Calculated properties

We ran Stillinger-Weber (force field) on ZnHgSSe [P3m1, #156] and found that its mean atomic volume is 23.9 Å³ per atom. We ran PBE+D3(BJ) on a Zn$_{Ga}$ center (site 1 of 4) in Ga$_4$InSb$_5$ [Cm, #8] (25% Zn doping) and found that its theoretical HOMO-LUMO gap is 0.000 eV. When Tl2ScAlF8 [I4/mmm] is calculated with r²SCAN, the E$_f$ is -3.38 eV per atom. We ran PBE+D3(BJ) on a freestanding sheet of indium(II) sulfide (InS) [P6$_3$/mmc, #194] (4-layer) and found that its E$_{vac}$ − E$_{CBM}$ is 4.85 eV. When a neutral V$_{Lu}$ center in lutetium disilicide (LuSi$_2$) [P6/mmm, #191] (supercell of 36 atoms, under silicon-rich conditions) is calculated with r²SCAN (remark: doubtful: it includes the strain energy of another functional's geometry), the energy of formation is 1.52 eV. When Fe$_2$GeSi (100) [P2$_1$, #4] (thickness t = 13.7 Å) is calculated with r²SCAN (remark: doubtful: it includes the strain energy of another functional's geometry), the specific surface energy is 1.31 J/m^2. When SnMg$_2$SiN$_4$ [I$\bar{4}$, #82] is calculated with PET-OMAD-S (machine-learned potential), the B$_0$ is 147 GPa. We ran LDA on ZrHfBr$_4$Cl$_4$ [P2, #3] (remark: doubtful: it includes the strain energy of another functional's geometry) and found that its energy of mixing ΔE$_{mix}$ (reference states: HfZrCl$_8$ and HfZrBr$_8$, both in space group P2) is 0.982 meV per atom. We ran PET-OMat-S (machine-learned potential) on the (001) surface of Mg2ZnO3 [Immm] (9.0 Å film) and found that its specific surface energy is 2.01 J/m^2. We ran PBEsol on β-nickel diarsenide (010) (thickness t = 8.6 Å) and found that its density of states N(E) averaged over approximately E$_F$ ± 0.2 eV is 0.468 states/eV per atom. When a freestanding sheet of GaInSSe [R3m, #160] (1L) is calculated with HSE06, the theoretical E$_{gap}$ is 2.80 eV. We ran HSE06 on wurtzite zinc monosulfide (10$\bar{1}$0) (thickness t = 9.7 Å) and found that its valence band maximum below the vacuum level is 6.54 eV. In the lab, ZnS (phase not stated) shows an ionisation energy of 7.5 eV. When Ge$_3$SiC [Cm, #8] is calculated with LDA, the density is 5.051 g/cm³, the mean nearest-neighbor separation is 2.055 angstrom, the lattice parameter along the a axis is 18.82 angstrom, the b lattice parameter is 3.617 angstrom, the unit cell dimension c is 5.172 angstrom and the conventional unit cell angle β is 105.5 deg. We ran PET-OMat-S (machine-learned potential) on Al$_6$PtNi$_3$Ru$_2$ [Cm, #8] and found that its Hill shear modulus is 74.25 GPa, its VRH Young's modulus is 195.1 GPa, its max. Γ phonon freq. (computed cell) is 373.7 1/cm, its energy of mixing ΔE$_{mix}$ (reference states: RuNi$_2$Al$_3$ and RuPt$_2$Al$_3$, both in space group Cmmm) is 3.158 meV per atom, its VRH Poisson's ratio is 0.314 and its isotropic aggregate V$_P$ is 5.911 km/s. We ran PBEsol on baddeleyite-type NbNO (001) (thickness t = 10.2 Å) and found that its E$_{vac}$ − E$_{CBM}$ is 5.33 eV. We ran r²SCAN on the (010) surface of MnFe2Co [Imm2] (4.0 Å film) and found that its max. atomic spin moment m$_s$ is 3.689 μB. When MgCaCl$_4$ [C2/m, #12] is calculated with r2SCAN+rVV10, the energy of mixing ΔE$_{mix}$ (reference states: MgCl$_2$ and CaCl$_2$, both in space group P$\bar{3}$m1) is 22.47 meV per atom. When the (111) face of metallic silver (Ag) (thickness t = 4.7 Å) is calculated with PBEsol, the E$_{vac}$ − E$_F$ is 4.55 eV. Experiment gives it a work function of 4.5 eV (single crystal, (111) face, 298 K, UPS secondary electron cutoff). When GaIn$_2$AlSc$_2$N$_6$ [C2, #5] is calculated with LDA, the density is 6.497 g/cm³, the mean nearest-neighbor separation is 2.114 angstrom, the lattice parameter along the a axis is 5.394 angstrom, the b lattice parameter is 9.432 angstrom, the unit cell dimension c is 5.300 angstrom and the conventional unit cell angle β is 108.5 deg. We ran PBE+D3(BJ) on MoW$_3$S$_4$Se$_4$ [Cm, #8] and found that its lattice parameter along the a axis is 25.60 angstrom, its b lattice parameter is 3.216 angstrom, its unit cell dimension c is 5.564 angstrom and its conventional unit cell angle β is 102.5 deg. We ran PBE on a neutral Se interstitial in antifluorite Li2Se [Fm-3m] (48-atom cell, Se-rich) and found that its energy of formation is 1.75 eV. When WTaN$_2$ (11$\bar{2}$0) [P3m1, #156] (thickness t = 7.6 Å) is calculated with PBEsol, the density of states N(E) averaged over approximately E$_F$ ± 0.2 eV is 0.447 states/eV per atom. When a freestanding sheet of Cd$_3$ZnSe$_4$ [I$\bar{4}$2m, #121] (2-layer) is calculated with HSE06@PBE, the theoretical lowest direct bandgap is 2.201 eV. When a neutral V$_{S}$ center in In$_2$SiS [R3m, #160] (28-site supercell, all Δμ = 0 relative to the elemental phases) is calculated with PET-MAD-S 1.6 (machine-learned potential), the energy of formation is 2.44 eV.